First-principles data

## M-phase (P21/c) ZrO2 (-101) film with 8 layers of metal ions and vacuum on both sides, 3 O replaced by NH on each surface per 35 Å² cell
HSE06 on r2SCAN+rVV10 geometries results
remark: not checked against measurements; sensitive to the arrangement of H; the k-mesh can miss a band edge
bulk-referenced electron affinity (average of the two surfaces): 0.89 eV

## M-phase (P21/c) HfO2 (010) film with 6 layers of metal ions and vacuum on both sides, 1 O replaced by NH on each surface per 26 Å² cell
r2SCAN+rVV10 results
remark: not checked against measurements; sensitive to the arrangement of H; the k-mesh can miss a band edge
bulk-referenced electron affinity (average of the two surfaces): 2.54 eV

## a free-standing (001) film of 4 cation layers cut from polar orthorhombic (Pca21) Hf0.5Zr0.5O2, polar axis c, Hf and Zr in alternate planes, with 1 × (F⁻ added on the positive face and O replaced by F on the negative face) per 26 Å² cell
r2SCAN+rVV10 results
remark: not checked against measurements; the k-mesh can miss a band edge
bulk-referenced electron affinity (positive polarization face): 2.35 eV
χ (bulk CBM, P⁻ surface): 3.36 eV